We ran r2SCAN+U shifted to the HSE06 gap on triclinic NiAsO$_{2}$ (P1) and found that its theoretical absorption onset relative to the band gap is 0.31 eV, its energy at which direct absorption first reaches 10 per micrometre is 2.19 eV, its α at 589 nm (direct transitions only) is 0.00 per μm and its theoretical maximum power conversion efficiency of a 0.5 μm thick solar cell from direct absorption is 16.0 %.